Simulation summary

silanol-terminated SiO2 (α-cristobalite, (101) face) with 4.9 single ≡Si–OH sites per nm², N atom (in C7H15N2, which has no bond to the surface; bonded to H and 2 C; donating an H bond to O; one of 2 alike) of reacted N,N'-dimethyl-2,4-pentanediimine (enamine) (turned into C7H15N2 (with H from the slab, with no bond to the surface)), adsorbed at a surface density of 0.61 × 10¹⁴ per cm²; HSE06 ΔSCF on r2SCAN+rVV10 geometries (remark: its lab check passed, but had no case like this; other products may be lower); N 1s core-electron binding energy (CEBE) from the adsorbate-free substrate's vacuum level on a scale anchored to one measured line: 405.19 eV
amorphous InGaZnO4, O atom (bonded to 2 Ga and 1 Zn; 3.80 Å from the defect) at interstitial H (charge +1; as a hydroxyl; nearest metals Zn at 2.2 Å, In at 2.5 Å, In at 2.6 Å, Ga at 2.6 Å and In at 2.7 Å); HSE06 on r2SCAN geometries (remark: such values missed their lab check; a learned potential made the glass); ¹⁷O quadrupolar coupling constant C_Q: 4.80 MHz
CoCp2 adsorbed on hydroxylated monoclinic HfO2(-111), with 2.3 terminal OH and 2.3 bridging OH per nm², intact molecule, surface coverage 0.76 nm^-2; RPBE-D3//r2SCAN+rVV10 (remark: not checked against measurements); E_ads (negative for stable adsorption): -0.82 eV